1. Al4 Ir2 Rh1 Ti1 (space group #166), Ge dopant on an Al site (Ge_Al) (8-fold site), 1 in 16: HISS (remark: not the ground state; doubtful: the cells may be in different spin or electronic states, so their differences needn't come from the stated change) average DOS within approximately ±0.4 eV of the Fermi level 0.214 states/eV per atom, DOS spin polarization near E_F -5.10 %, net μ_spin per cell 3.868 μB, maximum local spin moment 1.010 μB
2. C1 Ge4 Si11 (space group #8), neutral Si monovacancy (V_Si) (site 4 of 11), 32-atom cell: DFT (PBEsol) average outward relaxation of the first-neighbor shell around the defect -0.296 Å, largest atomic shift in the host crystal 0.540 Å
3. As2 Ga1 In2 Sb1 (space group #25), Sn dopant on a Ga site (Sn_Ga) (next to 4 As), 1 in 4: hybrid DFT (HSE06) calculated highest occupied to lowest unoccupied eigenvalue gap 0.000 eV
4. Ga2 Hg1 Po4 (space group #82), Si dopant on a Ga site (Si_Ga) (site 1 of 2), 1 in 10: DFT (r2SCAN) length of lattice vector a 6.417 Å, unit-cell edge length c 12.16 Å, mean dopant–neighbour distance over the 4 closest atoms 2.689 Å, ΔV_atom/V_atom 0.552 %
5. Ag1 Ba1 Sb1 Se3 (space group #11): PET-OMat-S+D3(BJ) (machine-learned potential) formation enthalpy -0.83 eV per atom
6. Al3 Ni1 (space group #47), Zn dopant on a Ni site (Zn_Ni), 1 in 8: BEEF-vdW (remark: doubtful: it includes the strain energy of another functional's geometry) substitution energy E_sub 1.22 eV
7. Cu1 S4 Sr1 Ta1 (space group #11), Mg dopant on a Cu site (Mg_Cu), 1 in 4: BLYP calculated maximum gap around the Fermi energy 1.735 eV, calculated highest occupied to lowest unoccupied eigenvalue gap 0.241 eV
8. Al2 Au1 Ba1 Ge1 (space group #107), Si dopant on a Ge site (Si_Ge), 1 in 5: DFT (r2SCAN) substitution energy E_sub 0.28 eV
9. Al2 Ga3 Sb5 (space group #5), (100) surface, 4.8 Å film: rev-vdW-DF2 valence band maximum below the vacuum level 4.62 eV
10. B2 Ga1 Mg2 Rh5 (space group #127), Zn dopant on a Ga site (Zn_Ga), 1 in 4: DFT-LDA (remark: doubtful: it includes the strain energy of another functional's geometry) substitution energy E_sub 0.63 eV
11. Cd1 K2 S4 Sn1 (space group #5), (100) surface, 14.2 Å film: DFT (PBEsol) valence band maximum below the vacuum level 5.75 eV
12. Cd1 S2 Se1 Te3 Zn5 (space group #8): OFR2 hole conductivity effective mass (directional harmonic mean) 0.252 m0, mixing energy relative to Cd₆S₂SeTe₃ and Zn₆S₂SeTe₃ in the Cm structure -5.558 meV atom⁻¹
13. C1 Ge3 Si4 (space group #5), Bi dopant on a Ge site (Bi_Ge) (site 3 of 3), 1 in 24: hybrid DFT (HSE06) calculated maximum gap around the Fermi energy 0.683 eV, calculated highest occupied to lowest unoccupied eigenvalue gap 0.000 eV
14. CaRhSn2, (001) film, about 15 Å thick, with Ga for the outermost Sn: DFT (r2SCAN) average DOS within approximately ±0.2 eV of the Fermi level 0.391 states/eV per atom
15. Ga2 Sc3 Zn1 (space group #123): rVV10 average DOS within approximately ±0.4 eV of the Fermi level 0.610 states/eV per atom
16. Ag1 Ga2 Na1 S4 (space group #82), neutral S on the Ag site (S_Ag), 32-atom cell: HSE12 calculated highest occupied to lowest unoccupied eigenvalue gap 1.929 eV, net μ_spin per cell 1 μB, maximum local spin moment 0.429 μB
17. N1 Ta1 W1 (space group #129): MACE-MPA-0 (machine-learned potential) Voigt–Reuss–Hill shear modulus 98.57 GPa, E_VRH 268.0 GPa, elastic stiffness coefficient c11 451.3 GPa, elastic stiffness coefficient c12 301.1 GPa, elastic stiffness coefficient c13 241.9 GPa, elastic stiffness coefficient c33 403.9 GPa
18. Al3 Cu1 Pt4 Sr2 (space group #115), neutral Al monovacancy (V_Al) (4-fold site), 30-atom cell: MS0 average DOS within approximately ±0.4 eV of the Fermi level 0.398 states/eV per atom
19. MgRuIrSn (space group F-43m), (110) surface, 6.7 Å film: hybrid DFT (HSE06) vacuum work function 4.44 eV
20. Ni1 Zn3 Zr1 (space group #11): DFT-LDA (remark: doubtful: it includes the strain energy of another functional's geometry) formation enthalpy -0.27 eV per atom
21. As1 Se1 Y1 (space group #62), (010) surface, 5.8 Å film: WC (remark: doubtful: it includes the strain energy of another functional's geometry) E_surf 1.37 J/m^2
22. F3 K1 Mn1 (space group #11), (100) surface, 8.8 Å film: LDA+U (remark: not the ground state) net magnetic moment μ 1.00 μB per atom
23. F6 In2 Zr1 (space group #12), (010) surface, 15.5 Å film: hybrid DFT (HSE06) E_surf 0.11 J/m^2
24. Mo1 Ta3 Zn8 (space group #156), neutral Zn monovacancy (V_Zn) (site 2 of 4), 36-atom cell, from the pure elements: BEEF-vdW (remark: doubtful: it includes the strain energy of another functional's geometry) formation enthalpy 1.50 eV
25. Cu1 Ir3 (space group #12), neutral Ir monovacancy (V_Ir) (next to 3 Cu and 9 Ir), 36-atom cell: hybrid DFT (HSE06) average DOS within approximately ±0.4 eV of the Fermi level 0.589 states/eV per atom
26. Bi1 Te2 Y3 (space group #12), Gd dopant on an Y site (Gd_Y) (site 2 of 2), 1 in 15: DFT (PBEsol) average DOS within approximately ±0.4 eV of the Fermi level 0.629 states/eV per atom, DOS spin polarization near E_F -28.24 %, net μ_spin per cell 6.879 μB, maximum local spin moment 6.886 μB
27. Ta3W2Mo (space group Cmmm), neutral W vacancy (site 3 of 3), 36-atom cell, from the pure elements: DFT-LDA (remark: doubtful: it includes the strain energy of another functional's geometry) formation enthalpy 3.85 eV
28. Ag1 Co1 Zr4 (space group #123): PET-OMat-S (machine-learned potential) volume per atom 19.9 A^3/atom
29. α-Li₃Sb: hybrid DFT (HSE06) calculated E_gap 0.89 eV; vs observed: band gap 1.0 eV (hexagonal, n-type)
30. Ba2 Pb1 (space group #62), (001) surface, 5.3 Å film: r2SCAN+rVV10 E_surf 0.59 J/m^2
31. Hf3 S4 Te4 Zr1 (space group #6), isolated sheet, 1 layer: mBEEF (remark: doubtful: it includes the strain energy of another functional's geometry) formation enthalpy -1.29 eV per atom
32. Cr2 Mn1 O8 Te1 (space group #65): DFT (PBEsol) (remark: not the ground state; without LO-TO splitting) top zone-centre optical mode 671 cm-1